Calculated properties

Fe2Pt7 (space group P-31m) by EAM (force field) => V/N 14 Å³/atom